Simulation summary

We ran r²SCAN on N trapped at a vacancy of Ta in TaSi2 (P6222) (remark: not checked against measurements) and found that its log₁₀ cv for 50% N trapping at 100 °C (cv in vacancies per host atom) is -14.1, its log₁₀ cv for 50% N trapping at 400 °C (cv in vacancies per host atom) is -8.1 and its log₁₀ cv for 50% N trapping at 800 °C (cv in vacancies per host atom) is -5.3.